DFT results

[r²SCAN ΔSCF on r²SCAN+rVV10 geometries] (111) surface of iridium with 25% of its fcc hollows occupied by oxygen in a 2×2 superstructure, C atom (in C9H15Pt; bonded to H, 2 C and Pt, and to Ir of the surface) of the adsorbed product of the step Pt(MeCp)Me3 → C9H15Pt* + H* (Pt(MeCp)Me3 dissociates at a C-H bond of the ring's methyl), surface coverage 0.98 nm⁻² (remark: not checked against measurements; the product may have lower forms): core-level C 1s binding-energy shift (relative to C bonded to H, 2 C and Pt in gaseous Pt(MeCp)Me3, C-C 1.43 Å, C-Pt 2.33 Å, after adding the adsorbate-free surface's work function) = 0.01 eV, initial-state part of the C 1s shift (relative to C bonded to H, 2 C and Pt in gaseous Pt(MeCp)Me3, C-C 1.43 Å, C-Pt 2.33 Å, after adding the adsorbate-free surface's work function) = 2.04 eV, final-state (screening) part of the C 1s shift (relative to C bonded to H, 2 C and Pt in gaseous Pt(MeCp)Me3, C-C 1.43 Å, C-Pt 2.33 Å, after adding the adsorbate-free surface's work function) = -2.03 eV
[PBEsol ΔSCF on r²SCAN+rVV10 geometries] W(110) with half a monolayer of O adsorbed at three-fold hollows in a (2×1) pattern, C atom (in CO; bonded to O, and to 3 W of the surface) of reacted Mo(CO)6 (split into C5MoO5 (on O) and CO (on W)), surface coverage 0.88 nm⁻² (remark: not checked against measurements; other products may be lower): C 1s core-level shift (work function of the adsorbate-free surface added) with respect to C bound to O and Mo in gaseous molybdenum hexacarbonyl = -2.98 eV
[PBEsol ΔSCF on r²SCAN+rVV10 geometries] Si(111), with one F on each top Si atom, C atom (bonded to H and 2 C; one of 3 alike) of intact adsorbed pyridine, coverage 0.87 per nm² (remark: not checked against measurements; an idealized termination; less sure, as electrons probably drifted into a level that the hole pulls down): C 1s core-level shift with respect to C with H and 2 C neighbors in free pyridine, mean over 3 such atoms = 0.98 eV
[HSE06 ΔSCF] SiO2/4H-SiC stack with (0001) and (000-1) interfaces, C atom (bonded to 1 H at 1.09 Å and 3 Si at 1.99 to 2.01 Å; 3.7 Å from the defect's centre; 0.5 Å into the amorphous SiO2 from the interface at the Si face (0001) of 4H-SiC) at an O vacancy (charge 0; 2.7 Å into the amorphous SiO2 from the interface at the Si face (0001) of 4H-SiC) in a stack (remark: atoms' shifts narrowly missed their lab check; one small model of the interface; includes this model's interface dipole): ΔBE(C 1s) vs. the interior average of defect-free 4H-SiC = 0.46 eV
[HSE06 ΔSCF on r²SCAN+rVV10 geometries] a-Al2O3 functionalized with OH at 7.2 groups/nm², C atom (in a molecule with no bond to the surface; bonded to 2 H, N and C; one of 2 alike) of intact adsorbed SiMe3(NEt2), surface coverage 0.90 nm⁻² (remark: not checked against measurements; one small patch, and a learned potential made the glass; the surface is metastable, as it has a lower form): core-level C 1s binding-energy shift (relative to C bonded to 2 H, N and C in gaseous SiMe3(NEt2)) = -0.38 eV
[HSE06 ΔSCF on r²SCAN+rVV10 geometries] pristine β-Si3N4(0001), C atom (bonded to O and Mo; C-O 1.15 Å, C-Mo 1.98 Å; one of 3 alike) of intact adsorbed Mo(CO)6, surface coverage 0.67 nm⁻² (remark: not checked against measurements; the surface is metastable, as it has a lower form; at best metastable, as a reacted form is lower): core-level C 1s binding-energy shift relative to C bonded to O and Mo in gaseous hexacarbonylmolybdenum = -0.95 eV
[PBEsol ΔSCF on r²SCAN+rVV10 geometries] hydroxylated anatase TiO2(001), with 4.7 terminal OH per nm², C atom (bonded to 3 H and N; 5.4 Å above the adsorbate-free surface's top heavy atom; one of 4 alike) of intact adsorbed HfCp(NMe2)3, coverage 0.78 per nm² (remark: not checked against measurements; the real surface's full reconstruction is left out; at best metastable, as a reacted form is lower): C 1s BE shift with respect to C attached to 3 H and one N in the free CpHf(NMe2)3 molecule = 0.45 eV
[r²SCAN ΔSCF on r²SCAN+rVV10 geometries] bare monoclinic HfO2(001), C atom (bonded to H, O and 2 C) of intact adsorbed AlMe2(OiPr), coverage 0.95 per nm² (remark: not checked against measurements; the surface is metastable, as it has a lower form; at best metastable, as a reacted form is lower; a bond of the surface opens): C 1s core-level shift (CLS) referenced to the C atom with H, O and 2 C neighbors in gas-phase Al(CH3)2(OiPr) = 0.22 eV, initial-state part of the C 1s shift (relative to C bonded to H, O and 2 C in gaseous AlMe2(OiPr)) = 1.35 eV, final-state part of the C 1s core-level shift relative to C bonded to H, O and 2 C in gas-phase AlMe2(OiPr) = -1.13 eV
[RPBE ΔSCF on r²SCAN+rVV10 geometries] Ru(0001), with a quarter layer of O in hcp hollows (2×2), C atom (bonded to 3 H and C; one of 3 alike) of intact adsorbed (3-aminopropyl)triethoxysilane, coverage 0.57 per nm² (remark: not checked against measurements; the hole is probably overscreened in this small cell; a charge-transfer final state, so the main line may lie higher): core-level C 1s binding-energy shift (relative to C bonded to 3 H and C in gaseous APTES, after adding the adsorbate-free surface's work function) = 0.74 eV
[PBEsol ΔSCF on r²SCAN+rVV10 geometries] α-cristobalite SiO2(101) with 4.9 single silanols per nm², C atom (in C4H12NO3Si; bonded to 3 H and N; one of 2 alike) of the adsorbed product of the step O-SiMe2(NMe2)* + O3 → O-SiMe(NMe2)(CH2-OOOH)* (earlier: SiMe2(NMe2)2 binds at O-H and loses NMe2 as HNMe2), coverage 0.61 per nm² (remark: not checked against measurements; the product may have lower forms): C 1s CLS (ref.: C bonded to 3 H and 1 N in BDMADMS gas) = 0.12 eV
[RPBE ΔSCF on r²SCAN+rVV10 geometries] pristine cobalt (0001) substrate, C atom (in C6H5S; bonded to H and 2 C, and to Co of the surface; C-C 1.43 to 1.44 Å, C-surface Co 2.04 Å; one of 2 alike) of reacted PhSH (split into C6H5S (on Co) and H (on Co)), surface coverage 1.19 nm⁻² (remark: not checked against measurements; other products may be lower): core-level C 1s binding-energy shift (relative to C bonded to H and 2 C in gaseous PhSH, C-C 1.39 Å, the higher in binding energy of 2 such, after adding the adsorbate-free surface's work function) = -1.15 eV
[r²SCAN ΔSCF on r²SCAN+rVV10 geometries] (111) surface of platinum with 25% of its fcc hollows occupied by oxygen in a 2×2 superstructure, C atom (in C5H4N; bonded to N and C, and to O of the surface) of reacted pyridine (split into C5H4N (on O and Pt) and H (on Pt)), surface coverage 0.94 nm⁻² (remark: not checked against measurements; other products may be lower): core-level C 1s binding-energy shift (relative to C bonded to H, N and C in gaseous pyridine, after adding the adsorbate-free surface's work function) = 0.87 eV, initial-state part of the C 1s shift (relative to C bonded to H, N and C in gaseous pyridine, after adding the adsorbate-free surface's work function) = 3.15 eV, final-state (screening) part of the C 1s shift (relative to C bonded to H, N and C in gaseous pyridine, after adding the adsorbate-free surface's work function) = -2.28 eV